Calculated properties

InAgMg$_2$ in P4/mmm, tetragonal
functional: DFT (r2SCAN)
4d-projected electron count per Ag site in the occupied bands: 9.9
silver 4d band centre (filled states only, Fermi level at zero): -5.37 eV
5s-projected electron count per In site in the occupied bands: 1.6
indium 5s band centre (filled states only, Fermi level at zero): -5.75 eV
5p-projected electron count per In site in the occupied bands: 3.3
indium 5p band centre (filled states only, Fermi level at zero): -2.82 eV

Li$_8$As$_2$Po in Immm, orthorhombic
functional: DFT (r2SCAN)
4s-projected electron count per As site in the occupied bands: 1.7
arsenic 4s band centre (filled states only, valence band top at zero): -9.68 eV
4p-projected electron count per As site in the occupied bands: 4.9
arsenic 4p band centre (filled states only, valence band top at zero): -1.53 eV
6p-projected electron count per Po site in the occupied bands: 5.2
polonium 6p band centre (filled states only, valence band top at zero): -2.78 eV

EuKPSe$_4$ in P2$_1$/m, monoclinic
functional: r2SCAN+rVV10
3p-projected electron count per K site in the occupied bands: 6.0
potassium 3p band centre (filled states only, valence band top at zero): -15.11 eV
5d-projected electron count per Eu site in the occupied bands: 1.4
4f-projected electron count per Eu site in the occupied bands: 6.9
europium 4f band centre (filled states only, valence band top at zero): -0.07 eV
3p-projected electron count per P site in the occupied bands: 2.9

Ca2PtIn3 in P63/mmc
functional: DFT (r2SCAN)
5d-projected electron count per Pt site in the occupied bands: 9.1
platinum 5d band centre (filled states only, Fermi level at zero): -3.18 eV
5s-projected electron count per In site in the occupied bands: 1.2
indium 5s band centre (filled states only, Fermi level at zero): -5.93 eV
5p-projected electron count per In site in the occupied bands: 2.6
indium 5p band centre (filled states only, Fermi level at zero): -2.84 eV

Pd$_3$NiTi$_3$As$_4$ in Pm, monoclinic
functional: DFT (r2SCAN)
3d-projected electron count per Ti site in the occupied bands: 2.9
titanium 3d band centre (filled states only, Fermi level at zero): -2.25 eV
3d-projected electron count per Ni site in the occupied bands: 8.9
nickel 3d band centre (filled states only, Fermi level at zero): -2.14 eV
4d-projected electron count per Pd site in the occupied bands: 9.2
palladium 4d band centre (filled states only, Fermi level at zero): -3.76 eV

La$_4$B$_2$CI$_5$ in C2/m, monoclinic
functional: r2SCAN+rVV10
5d-projected electron count per La site in the occupied bands: 2.0
4f-projected electron count per La site in the occupied bands: 0.2
lanthanum 4f band centre (filled states only, Fermi level at zero): -2.65 eV
2p-projected electron count per B site in the occupied bands: 2.3
2p-projected electron count per C site in the occupied bands: 3.0
5p-projected electron count per I site in the occupied bands: 5.2

Ni$_2$SrS$_3$ in P4$_1$2$_1$2, tetragonal
functional: DFT (r2SCAN)
3d-projected electron count per Ni site in the occupied bands: 8.7
nickel 3d band centre (filled states only, valence band top at zero): -1.60 eV
3p-projected electron count per S site in the occupied bands: 4.8
sulfur 3p band centre (filled states only, valence band top at zero): -3.57 eV

LaAlSe3 in C2/m
functional: r2SCAN+rVV10
5d-projected electron count per La site in the occupied bands: 1.7
4f-projected electron count per La site in the occupied bands: 0.2
lanthanum 4f band centre (filled states only, valence band top at zero): -1.50 eV
3p-projected electron count per Al site in the occupied bands: 1.7
4p-projected electron count per Se site in the occupied bands: 4.7
selenium 4p band centre (filled states only, valence band top at zero): -2.30 eV

silver periodate (AgIO$_4$) in I4$_1$/a, tetragonal
functional: DFT (r2SCAN)
4d-projected electron count per Ag site in the occupied bands: 9.9
silver 4d band centre (filled states only, valence band top at zero): -0.84 eV
5p-projected electron count per I site in the occupied bands: 1.6
iodine 5p band centre (filled states only, valence band top at zero): -6.35 eV
2p-projected electron count per O site in the occupied bands: 4.9
oxygen 2p band centre (filled states only, valence band top at zero): -3.32 eV

Co$_4$LaB$_4$ in P4$_2$/n, tetragonal
functional: DFT (r2SCAN)
2p-projected electron count per B site in the occupied bands: 2.6
boron 2p band centre (filled states only, Fermi level at zero): -4.40 eV

Sc2Ni2Bi in P4/mbm
functional: DFT (r2SCAN)
6p-projected electron count per Bi site in the occupied bands: 3.7
bismuth 6p band centre (filled states only, Fermi level at zero): -3.78 eV

NaCl-type terbium phosphide
functional: DFT (r2SCAN)
5d-projected electron count per Tb site in the occupied bands: 2.0
3p-projected electron count per P site in the occupied bands: 3.9
phosphorus 3p band centre (filled states only, Fermi level at zero): -2.14 eV

selenium disulfide (SeS$_2$) in P1, triclinic
functional: r2SCAN+rVV10
4p-projected electron count per Se site in the occupied bands: 4.0
selenium 4p band centre (filled states only, valence band top at zero): -2.90 eV
3p-projected electron count per S site in the occupied bands: 4.1
sulfur 3p band centre (filled states only, valence band top at zero): -3.54 eV

Ca8Ir2Ag in Cm
functional: DFT (r2SCAN)
5d-projected electron count per Ir site in the occupied bands: 8.9
iridium 5d band centre (filled states only, Fermi level at zero): -1.95 eV
4d-projected electron count per Ag site in the occupied bands: 9.9
silver 4d band centre (filled states only, Fermi level at zero): -4.78 eV

FeK$_2$O$_3$ in C2/c, monoclinic
functional: r2SCAN+U
3p-projected electron count per K site in the occupied bands: 5.9
potassium 3p band centre (filled states only, valence band top at zero): -12.82 eV
3d-projected electron count per Fe site in the occupied bands: 5.7
iron 3d band centre (filled states only, valence band top at zero): -5.08 eV
2p-projected electron count per O site in the occupied bands: 5.1
oxygen 2p band centre (filled states only, valence band top at zero): -2.28 eV

Nb$_2$Bi$_2$RaO$_9$ in Fmm2, orthorhombic
functional: DFT (r2SCAN)
6s-projected electron count per Bi site in the occupied bands: 1.7
bismuth 6s band centre (filled states only, valence band top at zero): -7.90 eV
6p-projected electron count per Bi site in the occupied bands: 1.3
bismuth 6p band centre (filled states only, valence band top at zero): -3.12 eV
4d-projected electron count per Nb site in the occupied bands: 2.6
niobium 4d band centre (filled states only, valence band top at zero): -3.49 eV